First-principles data

| crystal | symmetry | case | theory | remark | result |
|---|---|---|---|---|---|
| tetragonal Cu4MgBeSi2Te8 | P-4 | - | r2SCAN+rVV10 | - | modulus of rigidity 26 GPa; E-modulus 69 GPa |
| orthorhombic AcAsS | Pnma | - | DFT-r2SCAN | - | ΔE for the lowest-energy site swap of two unlike atoms 4.35 eV |
| tetragonal TiPt2Zn intermetallic | I4/mmm | (111) face | DFT-r2SCAN | - | E_vac − EF 4.4 eV |
| tetragonal Na8Ag3Cd intermetallic | P422 | - | r2SCAN+rVV10 | - | ΔHf 0.0 eV atom⁻¹ |
| monoclinic Ga3Te2Se | Cm | - | rev-vdW-DF2 | - | magnetic moment 0.0 μ_B/atom |
| tetragonal Na3MoO5 (sodium molybdenum oxide) | P42/ncm | - | r2SCAN+U | - | volume 15 Å³ per atom |
| hexagonal ordered Cs0.5Rb0.5Se(11-20) surface | P-62m | - | r2SCAN+rVV10 | about 0.9 eV more on a face of like energy | semilocal IP 2.92 eV; semilocal electron affinity χ = E_vac − EC 1.59 eV |
| Hf2In4Sn | P4/mbm | - | DFT-PBEsol | - | magnetic moment 0.0 μ_B/atom |
| orthorhombic MgSi2O5 | Pbcn | - | DFT-r2SCAN | - | modulus of rigidity 58 GPa; E-modulus 145 GPa |
| N-apatite Dy5Si3O12N | - | - | DFT-PBEsol | 4f levels left out | calculated min. direct gap 1.91 eV |
| tetragonal Sc2Pt2SnSb (scandium platinum tin antimonide) | P-4m2 | (113) face | DFT-r2SCAN | - | γ_surf 1.4 J/m² |
| rhombohedral NaCaAlTeO6 | R3 | - | DFT-HSE06 | - | magnetic moment 0.0 μ_B/atom |
| AgZnInTe3 | Cm | - | DFT-HSE06 | - | calculated min. direct gap 1.01 eV |
| monoclinic Y4C7 (yttrium carbide) | P21/c | - | r2SCAN+rVV10 | - | volume 14 Å³ per atom |
| SnGeTeSe | Pmc21 | - | optB86b-vdW | - | volume 27 Å³ per atom |
| orthorhombic In2Ga4S9 (indium gallium sulfide) | Cmc21 | - | DFT-HSE06 | - | calculated band gap Eg 2.7 eV |